Simulation summary

Crystal	Space group	Case	Theory	Strain-induced change in total energy [meV/atom]	Mean in-plane stress σ_∥ (positive = tensile) [GPa]
MoWSeTe3	P3m1	biaxially strained by -2.25% in the (0001) plane, cell otherwise fixed	rev-vdW-DF2	14.15	-4.301
Co6Nb7 μ phase	-	-0.75% isotropic strain within the (0001) plane	PET-OMat-S (machine-learned potential)	1.517	-2.273